{"compound": "NaLa2CuS4", "space_group": "Cmcm, orthorhombic", "method": "r2SCAN+rVV10", "calculated E_g (direct) [eV]": 1.30}